Relaxed structures from a DFT study of interstitial H near the interface of Al2O3 on Si(001)

They can include metastable forms and reference structures, such as a clean host or a free molecule. Learned potentials proposed many of the starting structures, and made any amorphous part.

A periodic cell (Al54H5O93Si104, charge -1), relaxed in r2SCAN:
256
Lattice="10.8885 0 0 0 10.8885 0 0.0498 0.3116 31.9149" pbc="T T T"
O 1.491 4.246 0.05
O 4.044 7.118 0.127
H 9.303 7.381 0.36
Si 0.262 5.296 0.525
Si 8.169 8.382 0.509
Si 6.116 10.324 0.482
Si 8.344 2.565 0.576
Si 5.115 5.946 0.552
Si 10.689 0.441 0.71
Si 2.591 3.193 0.731
Si 3.069 8.294 0.743
Si 6.792 1.322 1.82
Si 1.381 6.992 1.804
Si 6.81 7.017 1.84
Si 9.554 4.184 1.866
Si 9.467 9.725 1.911
Si 1.424 1.566 1.972
Si 4.114 4.372 2.008
Si 4.336 9.772 1.978
Si 2.821 0.167 3.242
Si 5.528 2.878 3.16
Si 8.187 5.603 3.16
Si 0.037 8.349 3.177
Si 8.162 0.173 3.332
Si 10.885 2.88 3.319
Si 2.702 5.69 3.313
Si 5.534 8.327 3.34
Si 9.555 6.975 4.549
Si 4.15 1.564 4.589
Si 6.856 4.242 4.565
Si 1.38 4.268 4.643
Si 1.411 9.694 4.571
Si 9.549 1.515 4.671
Si 4.119 6.995 4.657
Si 6.874 9.664 4.704
Si 0.055 0.145 5.967
Si 5.482 0.181 5.984
Si 2.77 2.894 5.966
Si 8.192 2.906 5.987
Si 0.015 5.634 5.97
Si 5.491 5.595 5.952
Si 8.243 8.301 6.006
Si 2.756 8.357 5.983
Si 1.406 1.519 7.33
Si 4.13 4.251 7.322
Si 9.559 4.264 7.343
Si 6.844 6.949 7.342
Si 1.399 6.984 7.337
Si 4.114 9.706 7.348
Si 9.597 9.687 7.344
Si 6.846 1.535 7.356
Si 2.75 0.16 8.709
Si 8.227 0.16 8.697
Si 0.032 2.881 8.69
Si 5.474 2.903 8.696
Si 2.774 5.609 8.683
Si 8.205 5.608 8.715
Si 0.054 8.343 8.709
Si 5.484 8.33 8.695
Si 4.118 1.528 10.038
Si 1.403 4.247 10.035
Si 9.569 1.52 10.089
Si 6.847 4.243 10.07
Si 4.134 6.956 10.069
Si 9.567 6.997 10.053
Si 1.394 9.691 10.095
Si 6.864 9.684 10.053
Si 5.517 0.194 11.372
Si 2.743 2.863 11.391
Si 8.175 2.869 11.444
Si 0.042 5.627 11.375
Si 5.533 5.624 11.445
Si 2.759 8.307 11.425
Si 8.211 8.332 11.445
Si 0.026 0.152 11.478
Si 4.161 4.188 12.701
Si 9.538 4.301 12.716
Si 4.18 9.699 12.681
Si 1.402 1.53 12.814
Si 6.829 1.494 12.845
Si 1.379 6.945 12.789
Si 6.902 6.975 12.861
Si 9.52 9.691 12.86
Si 2.82 5.529 14.015
Si 10.84 2.95 14.066
Si 5.526 8.431 14.109
Si 2.85 11 14.07
Si 5.447 2.871 14.177
Si 8.269 5.578 14.239
Si 10.875 8.285 14.178
Si 8.147 0.155 14.286
Si 4.147 6.981 15.269
Si 1.441 4.199 15.372
Si 1.434 9.681 15.382
Si 9.495 1.665 15.533
Si 4.098 1.478 15.571
Si 6.824 4.2 15.552
Si 9.595 6.947 15.696
Si 6.763 9.686 15.729
Si 0.458 0.614 16.426
Si 2.157 2.291 16.582
Si 2.671 8.144 16.628
Si 5.68 5.91 16.656
Si 0.517 5.811 16.765
Si 7.969 8.101 17.04
Si 5.586 0.432 17.107
Si 7.951 2.73 17.057
O 1.572 7.022 17.178
O 6.845 6.907 17.308
O 6.96 1.384 17.527
H 4.881 5.371 17.774
O 3.596 8.722 17.809
H 0.149 0.329 17.857
O 2.194 2.359 18.248
O 0.432 5.039 18.211
O 8.517 8.75 18.41
O 8.289 3.346 18.49
O 5.186 0.374 18.748
Al 1.61 0.852 19.289
Al 1.059 3.627 19.256
O 1.502 10.027 19.288
Al 7.02 0.881 19.42
Al 3.739 8.264 19.465
O 8.781 0.605 19.614
O 2.502 4.669 19.605
O 5.44 7.615 19.609
O 0.34 2.051 19.69
O 5.423 4.696 19.832
Al 1.165 6.049 19.755
O 7.928 5.611 19.872
Al 8.648 9.629 19.947
Al 6.265 6.154 20.041
O 2.255 7.472 20.012
O 10.697 7.209 20.1
Al 7.635 3.773 20.16
O 6.582 2.291 20.326
O 6.908 10.156 20.326
Al 4.433 0.202 20.434
Al 0.864 8.781 20.365
O 2.888 1.047 20.52
Al 9.832 1.594 20.64
Al 3.91 4.423 20.582
O 0.27 4.683 20.576
Al 9.133 6.622 20.717
O 4.285 9.393 20.717
O 10.176 9.626 20.814
Al 6.03 8.704 20.988
O 8.089 8.101 21.1
O 9.076 3.126 21.173
O 4.138 3.029 21.636
O 6.114 6.615 21.793
O 5.235 0.722 21.935
O 3.417 5.494 22.008
O 10.62 0.926 22.053
Al 2.803 1.914 22.066
Al 5.855 2.492 22.079
O 6.934 4.051 22.059
O 1.386 9.21 22.121
Al 10.457 4.423 22.157
O 9.097 5.679 22.245
O 1.516 3.127 22.362
Al 10.645 10.028 22.528
Al 4.662 6.458 22.765
O 6.227 9.132 22.752
O 7.38 1.661 22.908
Al 8.217 8.436 22.905
Al 6.68 10.925 22.921
Al 8.335 3.112 22.98
Al 2.187 4.64 22.983
O 0.734 5.602 23.063
Al 7.231 5.567 23.11
O 10.007 8.293 23.188
O 2.176 0.905 23.346
O 3.99 7.954 23.271
O 8.369 10.212 23.251
Al 2.438 8.765 23.419
Al 0.427 1.793 23.534
O 10.078 3.16 23.459
O 5.31 2.714 23.977
O 5.495 5.553 23.994
Al 10.914 6.982 23.962
O 7.662 7.139 23.969
O 7.956 4.335 24.313
Al 4.99 9.174 24.287
O 10.758 10.815 24.252
O 3.011 4.089 24.412
O 5.755 10.821 24.515
O 1.474 7.839 24.585
Al 4.763 4.187 24.72
O 3.223 9.772 24.706
Al 9.139 10.492 24.848
Al 2.161 0.44 25.104
Al 5.085 1.412 25.108
O 1.05 2.05 25.311
O 10.251 6.142 25.36
Al 8.874 5.041 25.602
O 5.71 8.27 25.648
O 3.457 1.569 25.721
Al 7.402 7.666 25.664
O 8.541 9.055 25.699
Al 2.323 3.162 25.871
O 8.577 0.64 26.17
Al 2.001 8.415 26.221
O 7.716 6.072 26.444
O 1.453 10.201 26.443
O 4.485 4.322 26.494
O 1.86 4.92 26.49
O 5.881 2.014 26.576
O 9.875 4.189 26.804
O 3.472 7.418 26.766
Al 0.294 5.713 26.909
Al 3.381 5.682 27.078
Al 7.364 1.361 27.176
O 0.805 7.493 27.188
Al 5.183 8.088 27.42
Al 8.231 9.727 27.379
Al 4.725 2.847 27.7
O 7.262 8.256 27.67
O 2.724 2.892 27.766
Al 0.423 10.83 27.763
O 9.943 9.692 27.946
Al 9.684 2.939 27.989
O 7.966 2.631 28.183
Al 7.619 6.559 28.176
O 7.058 10.864 28.193
O 10.621 1.483 28.344
O 5.655 6.524 28.266
O 4.689 9.42 28.356
O 9.453 6.843 28.506
Al 10.644 8.102 28.489
O 0.536 5.175 28.654
O 4.434 1.335 28.782
O 3.315 5.265 28.862
O 1.805 10.918 28.947
Al 2.704 1.521 28.975
O 5.602 3.768 28.968
Al 1.916 4.167 28.963
Al 5.467 10.727 29.133
O 7.966 5.201 29.294
Al 5.004 5.393 29.439
Al 7.287 3.616 29.541
Al 9.827 5.363 29.598
O 9.912 3.484 29.67
O 1.644 2.654 29.936
O 0.574 8.573 29.875
Al 10.835 2.047 30.212
Al 1.397 9.929 30.401
O 5.762 10.866 30.829
H 7.973 8.914 30.951
O 0.381 0.408 31.052
O 5.522 5.567 31.05
O 10.39 5.944 31.106
O 7.545 3.158 31.159
O 2.639 9.619 31.496
H 3.455 2.881 31.561
O 9.781 1.983 31.892

A periodic cell (Al54H5O93Si104, net moment 1 μB), relaxed in r2SCAN:
256
Lattice="10.8885 0 0 0 10.8885 0 0.0498 0.3116 31.9149" pbc="T T T"
O 1.456 4.238 0.056
O 4.075 7.103 0.134
Si 8.378 2.581 0.547
Si 0.238 5.295 0.537
Si 5.125 5.904 0.536
Si 5.842 10.581 0.51
Si 8.466 8.059 0.627
Si 10.718 0.433 0.682
Si 2.57 3.186 0.713
Si 3.043 8.242 0.717
H 6.933 9.541 0.7
Si 6.848 6.911 1.844
Si 1.384 6.957 1.815
Si 6.85 1.385 1.851
Si 9.567 4.163 1.882
Si 9.561 9.666 1.89
Si 1.432 1.552 1.973
Si 4.112 4.343 1.996
Si 4.257 9.695 2.019
Si 5.516 2.859 3.185
Si 8.203 5.547 3.208
Si 0.08 8.319 3.217
Si 8.193 0.11 3.302
Si 2.817 0.161 3.273
Si 0.008 2.852 3.328
Si 2.717 5.661 3.317
Si 5.574 8.287 3.324
Si 4.161 1.537 4.614
Si 1.392 4.243 4.649
Si 6.866 4.194 4.596
Si 9.572 6.946 4.568
Si 1.438 9.665 4.606
Si 9.564 1.47 4.661
Si 4.143 6.964 4.651
Si 6.892 9.635 4.697
Si 0.069 0.119 5.979
Si 5.503 0.148 5.991
Si 2.776 2.873 5.98
Si 8.21 2.853 5.995
Si 0.033 5.604 5.983
Si 5.501 5.564 5.962
Si 2.789 8.323 5.995
Si 8.256 8.275 6.013
Si 1.416 1.495 7.341
Si 4.139 4.227 7.334
Si 9.572 4.229 7.346
Si 6.859 6.919 7.346
Si 1.418 6.956 7.346
Si 6.86 1.5 7.369
Si 4.135 9.677 7.359
Si 9.61 9.658 7.353
Si 2.764 0.134 8.714
Si 8.243 0.13 8.707
Si 0.044 2.855 8.701
Si 5.487 2.876 8.702
Si 2.786 5.584 8.696
Si 8.22 5.577 8.718
Si 0.07 8.315 8.715
Si 5.5 8.299 8.703
Si 4.13 1.504 10.043
Si 1.413 4.222 10.044
Si 9.581 1.496 10.098
Si 6.859 4.218 10.075
Si 4.147 6.932 10.078
Si 9.58 6.97 10.056
Si 1.406 9.667 10.1
Si 6.878 9.656 10.058
Si 5.529 0.17 11.375
Si 2.754 2.838 11.396
Si 0.052 5.604 11.382
Si 2.771 8.284 11.431
Si 8.225 8.306 11.449
Si 0.039 0.128 11.484
Si 8.185 2.846 11.45
Si 5.545 5.6 11.451
Si 4.17 4.166 12.704
Si 9.547 4.281 12.721
Si 4.19 9.678 12.684
Si 1.412 1.509 12.819
Si 6.838 1.472 12.849
Si 1.389 6.924 12.794
Si 6.913 6.953 12.865
Si 9.53 9.67 12.863
Si 2.829 5.508 14.019
Si 10.85 2.93 14.069
Si 5.536 8.411 14.111
Si 2.86 10.98 14.073
Si 5.455 2.85 14.178
Si 8.278 5.559 14.243
Si 10.884 8.264 14.181
Si 8.157 11.023 14.289
Si 4.154 6.964 15.269
Si 1.448 4.181 15.376
Si 1.439 9.665 15.382
Si 9.503 1.649 15.535
Si 4.104 1.461 15.57
Si 6.829 4.185 15.55
Si 9.601 6.931 15.7
Si 6.77 9.67 15.731
Si 0.463 0.597 16.429
Si 2.165 2.274 16.583
Si 2.676 8.129 16.627
Si 5.686 5.894 16.657
Si 0.523 5.795 16.769
Si 7.974 8.087 17.043
Si 5.592 0.419 17.107
Si 7.955 2.718 17.055
O 1.58 7.005 17.177
O 6.853 6.89 17.307
O 6.966 1.373 17.522
H 4.886 5.356 17.773
O 3.604 8.714 17.801
H 0.151 0.307 17.858
O 2.207 2.347 18.247
O 0.432 5.027 18.214
O 8.518 8.743 18.411
O 8.288 3.341 18.485
O 5.191 0.365 18.745
Al 1.618 0.845 19.291
Al 1.075 3.621 19.254
O 1.514 10.019 19.283
Al 7.025 0.88 19.419
Al 3.744 8.264 19.46
O 8.787 0.605 19.609
O 2.518 4.668 19.586
O 5.447 7.619 19.595
O 0.348 2.047 19.684
O 5.442 4.692 19.827
Al 1.176 6.044 19.753
O 7.936 5.615 19.863
Al 8.654 9.632 19.943
Al 6.273 6.158 20.025
O 2.263 7.469 20.009
O 10.705 7.202 20.095
Al 7.631 3.777 20.152
O 6.586 2.289 20.325
O 6.913 10.16 20.331
Al 0.87 8.776 20.36
Al 4.44 11.085 20.431
O 2.895 1.04 20.519
Al 9.836 1.601 20.632
Al 3.922 4.422 20.57
O 0.301 4.674 20.585
Al 9.135 6.631 20.707
O 4.292 9.388 20.717
O 10.183 9.625 20.808
Al 6.036 8.7 20.984
O 8.093 8.106 21.095
O 9.078 3.134 21.166
O 4.144 3.031 21.627
O 6.116 6.623 21.78
O 5.233 0.725 21.936
O 10.624 0.928 22.046
O 3.421 5.494 21.997
Al 2.823 1.903 22.066
Al 5.859 2.495 22.071
O 6.938 4.055 22.057
Al 10.448 4.432 22.149
O 1.392 9.209 22.116
O 9.097 5.689 22.237
O 1.534 3.11 22.378
Al 10.655 10.032 22.52
Al 4.664 6.464 22.75
O 6.23 9.132 22.75
O 7.378 1.665 22.912
Al 8.22 8.442 22.897
Al 6.68 10.926 22.916
Al 8.336 3.115 22.976
Al 2.187 4.642 22.969
O 0.733 5.601 23.061
Al 7.235 5.573 23.1
O 10.01 8.301 23.183
O 2.19 0.888 23.341
O 3.994 7.959 23.27
O 8.365 10.215 23.257
Al 2.441 8.768 23.414
Al 0.437 1.805 23.514
O 10.08 3.167 23.451
O 5.304 2.727 23.966
O 5.499 5.567 23.983
Al 10.917 6.988 23.951
O 7.666 7.144 23.963
O 10.761 10.818 24.249
O 7.961 4.345 24.312
Al 4.995 9.173 24.285
O 3.007 4.12 24.417
O 5.75 10.824 24.511
O 1.478 7.84 24.579
Al 4.765 4.202 24.705
O 3.218 9.757 24.73
Al 9.147 10.481 24.844
Al 2.164 0.446 25.095
Al 5.09 1.421 25.093
O 1.052 2.057 25.298
O 10.257 6.159 25.36
Al 8.879 5.059 25.596
O 3.463 1.579 25.71
Al 7.41 7.674 25.651
O 5.722 8.285 25.655
O 8.562 9.044 25.705
Al 2.321 3.17 25.85
O 8.569 0.604 26.196
Al 2.016 8.441 26.2
O 7.727 6.093 26.449
O 1.448 10.222 26.436
O 4.499 4.345 26.483
O 1.859 4.928 26.521
O 5.894 2.025 26.56
O 9.882 4.219 26.811
O 3.483 7.44 26.765
Al 0.294 5.746 26.908
Al 3.394 5.705 27.058
Al 7.366 1.372 27.183
O 0.813 7.523 27.185
Al 5.197 8.11 27.426
Al 8.234 9.754 27.368
O 2.722 2.904 27.731
Al 4.732 2.867 27.666
O 7.262 8.288 27.689
Al 0.417 10.856 27.741
Al 9.688 2.973 27.994
O 9.944 9.72 27.96
O 7.977 2.648 28.18
Al 7.625 6.586 28.175
O 7.054 10.891 28.224
O 10.63 1.514 28.337
O 5.668 6.541 28.271
O 4.691 9.424 28.39
O 9.451 6.878 28.526
Al 10.65 8.13 28.483
O 4.426 1.358 28.744
O 0.531 5.219 28.671
O 3.324 5.279 28.843
Al 2.7 1.542 28.934
Al 1.917 4.19 28.89
O 1.808 10.933 28.929
O 5.61 3.772 28.95
Al 5.446 10.767 29.117
O 7.971 5.221 29.299
Al 5.009 5.394 29.414
Al 7.291 3.634 29.529
Al 9.828 5.398 29.609
O 9.922 3.508 29.683
O 1.659 2.687 29.903
O 0.56 8.581 29.894
Al 10.862 2.068 30.184
Al 1.416 9.934 30.372
O 5.638 10.991 30.839
O 0.42 0.428 31.034
O 5.522 5.536 31.035
H 8.271 8.636 31.093
O 7.55 3.156 31.15
O 10.325 5.994 31.153
H 3.432 2.871 31.546
O 2.642 9.591 31.485
O 9.788 1.966 31.887

A periodic cell (Al54H5O93Si104, charge +1), relaxed in HSE06:
256
Lattice="10.8885 0 0 0 10.8885 0 0.0498 0.3116 31.9149" pbc="T T T"
O 1.417 4.21 0.1
O 4.045 7.093 0.142
Si 8.385 2.592 0.534
Si 5.086 5.889 0.528
Si 5.715 10.692 0.541
Si 0.215 5.273 0.552
Si 10.723 0.471 0.668
Si 2.54 3.168 0.728
Si 3.003 8.221 0.712
Si 8.041 8.451 0.723
H 6.938 9.574 0.731
Si 1.373 6.932 1.828
Si 6.884 1.4 1.87
Si 9.556 4.15 1.905
Si 6.788 6.873 1.89
Si 9.591 9.706 1.925
Si 1.421 1.548 2.005
Si 4.095 4.325 1.994
Si 4.224 9.642 2.043
Si 5.502 2.85 3.195
Si 8.21 5.546 3.226
Si 0.072 8.293 3.228
Si 8.198 0.108 3.341
Si 2.814 0.158 3.293
Si 2.708 5.646 3.327
Si 10.886 2.85 3.354
Si 5.561 8.271 3.372
Si 4.157 1.531 4.632
Si 6.854 4.195 4.599
Si 9.562 6.946 4.593
Si 1.425 9.658 4.61
Si 9.557 1.48 4.692
Si 1.383 4.239 4.666
Si 4.114 6.952 4.675
Si 6.885 9.634 4.723
Si 0.063 0.116 5.99
Si 5.495 0.15 6.011
Si 2.769 2.87 5.991
Si 8.196 2.862 6.011
Si 0.028 5.603 5.999
Si 5.491 5.56 5.972
Si 2.77 8.321 6.011
Si 8.249 8.274 6.033
Si 1.413 1.49 7.35
Si 4.134 4.222 7.345
Si 6.854 1.503 7.383
Si 9.566 4.229 7.358
Si 6.851 6.915 7.356
Si 1.409 6.953 7.363
Si 4.126 9.674 7.367
Si 9.608 9.657 7.365
Si 2.76 0.132 8.722
Si 8.242 0.133 8.714
Si 0.04 2.852 8.705
Si 5.482 2.877 8.713
Si 2.784 5.582 8.703
Si 8.215 5.577 8.726
Si 0.065 8.316 8.727
Si 5.495 8.297 8.708
Si 4.126 1.502 10.049
Si 1.411 4.219 10.046
Si 9.58 1.496 10.104
Si 6.855 4.219 10.08
Si 4.144 6.931 10.083
Si 9.576 6.97 10.062
Si 1.404 9.667 10.107
Si 6.876 9.655 10.059
Si 5.53 0.17 11.373
Si 2.752 2.838 11.399
Si 8.185 2.848 11.45
Si 0.054 5.604 11.379
Si 2.771 8.284 11.432
Si 8.223 8.308 11.45
Si 0.04 0.13 11.487
Si 5.545 5.603 11.453
Si 4.171 4.168 12.7
Si 9.55 4.282 12.713
Si 4.194 9.678 12.68
Si 1.413 1.509 12.822
Si 6.838 1.475 12.844
Si 1.391 6.923 12.791
Si 6.914 6.954 12.864
Si 9.532 9.671 12.859
Si 2.832 5.51 14.014
Si 10.85 2.932 14.062
Si 5.539 8.412 14.107
Si 2.869 10.983 14.068
Si 5.459 2.855 14.171
Si 8.287 5.562 14.233
Si 10.887 8.265 14.172
Si 8.161 11.026 14.277
Si 4.163 6.959 15.265
Si 1.447 4.183 15.365
Si 1.451 9.662 15.366
Si 9.507 1.648 15.521
Si 6.842 4.188 15.535
Si 4.112 1.467 15.561
Si 9.608 6.933 15.69
Si 6.779 9.675 15.715
Si 0.475 0.597 16.402
Si 2.165 2.276 16.564
Si 5.707 5.896 16.647
Si 2.683 8.125 16.616
Si 0.528 5.796 16.764
Si 7.964 2.719 17.042
Si 7.984 8.096 17.028
Si 5.611 0.426 17.089
O 1.579 7.009 17.147
O 6.863 6.905 17.28
O 6.982 1.374 17.501
H 0.164 0.308 17.83
H 4.929 5.345 17.772
O 3.6 8.703 17.797
O 2.189 2.348 18.224
O 0.45 5.033 18.211
O 8.526 8.753 18.392
O 8.29 3.339 18.47
O 5.214 0.369 18.722
Al 1.623 0.845 19.285
Al 1.081 3.617 19.25
O 1.499 10.025 19.286
Al 7.04 0.884 19.404
Al 3.74 8.259 19.455
O 8.796 0.602 19.602
O 2.517 4.66 19.6
O 5.439 7.603 19.615
O 0.359 2.044 19.689
O 5.43 4.69 19.83
Al 1.175 6.036 19.756
O 7.931 5.605 19.859
Al 8.658 9.631 19.931
Al 6.27 6.146 20.044
O 2.256 7.467 20
Al 7.641 3.77 20.141
O 10.703 7.192 20.095
O 6.593 2.288 20.313
O 6.921 10.165 20.317
Al 4.46 0.205 20.405
Al 0.865 8.77 20.353
O 2.916 1.047 20.494
Al 9.843 1.595 20.627
Al 3.92 4.416 20.581
O 0.303 4.662 20.582
Al 9.129 6.628 20.697
O 4.299 9.4 20.688
O 10.178 9.614 20.81
Al 6.036 8.714 20.964
O 8.087 8.102 21.079
O 9.079 3.126 21.156
O 4.151 3.025 21.634
O 6.13 6.598 21.793
O 5.238 0.726 21.921
O 10.619 0.918 22.044
O 3.426 5.482 22.014
Al 2.84 1.884 22.055
Al 5.868 2.491 22.059
O 6.945 4.045 22.056
Al 10.441 4.436 22.14
O 1.386 9.188 22.113
O 9.097 5.69 22.228
O 1.559 3.092 22.399
Al 10.66 10.023 22.516
O 6.228 9.128 22.732
Al 4.674 6.457 22.751
O 7.375 1.661 22.912
Al 8.218 8.435 22.879
Al 6.678 10.921 22.903
Al 8.339 3.11 22.963
Al 2.188 4.632 22.978
O 0.732 5.59 23.055
Al 7.24 5.567 23.09
O 10.006 8.297 23.184
O 2.187 0.859 23.315
O 4 7.955 23.259
O 8.355 10.204 23.262
O 10.086 3.162 23.43
Al 2.44 8.747 23.403
Al 0.449 1.805 23.489
Al 10.919 6.982 23.937
O 5.303 2.729 23.97
O 5.505 5.567 23.99
O 7.671 7.142 23.954
O 10.765 10.803 24.247
O 7.978 4.347 24.305
Al 4.996 9.164 24.272
O 2.998 4.156 24.457
O 5.736 10.815 24.491
O 1.483 7.818 24.571
Al 4.77 4.203 24.702
O 3.204 9.726 24.733
Al 9.152 10.455 24.836
Al 2.149 0.422 25.064
Al 5.091 1.413 25.076
O 1.057 2.043 25.28
O 10.287 6.151 25.358
Al 8.894 5.069 25.582
Al 7.417 7.675 25.634
O 3.458 1.55 25.662
O 5.732 8.294 25.653
O 8.583 9.022 25.71
Al 2.351 3.117 25.829
O 8.551 0.56 26.205
Al 2.03 8.442 26.179
O 7.755 6.109 26.446
O 1.455 10.22 26.436
O 4.539 4.347 26.482
O 5.884 1.99 26.566
O 1.871 4.87 26.649
O 9.888 4.235 26.813
O 3.496 7.437 26.756
Al 0.294 5.759 26.919
Al 3.445 5.705 27.051
Al 7.365 1.357 27.186
O 0.825 7.528 27.185
Al 5.221 8.116 27.425
Al 8.248 9.758 27.354
O 2.8 2.861 27.688
Al 4.761 2.87 27.672
O 7.262 8.301 27.693
Al 0.426 10.868 27.726
Al 9.686 2.99 27.986
O 9.958 9.736 27.957
O 7.981 2.647 28.165
Al 7.64 6.6 28.166
O 10.642 1.535 28.316
O 5.685 6.543 28.265
O 7.071 10.892 28.255
O 4.711 9.411 28.418
Al 10.664 8.146 28.477
O 9.448 6.913 28.558
Al 1.924 4.216 28.72
O 0.514 5.25 28.691
O 4.456 1.357 28.795
O 3.354 5.271 28.824
Al 2.727 1.555 28.925
O 1.813 10.958 28.929
O 5.636 3.772 28.956
Al 5.465 10.761 29.117
O 7.984 5.232 29.293
Al 5.028 5.391 29.402
Al 7.321 3.64 29.519
Al 9.831 5.423 29.621
O 9.911 3.512 29.682
O 1.675 2.739 29.823
O 0.552 8.613 29.897
Al 10.904 2.098 30.132
Al 1.418 9.959 30.363
O 5.661 10.95 30.875
O 0.441 0.476 31.032
O 5.516 5.551 31.033
O 7.543 3.161 31.152
O 10.275 6.001 31.2
H 8.299 8.6 31.178
O 2.612 9.6 31.511
H 3.375 2.826 31.561
O 9.786 1.984 31.899
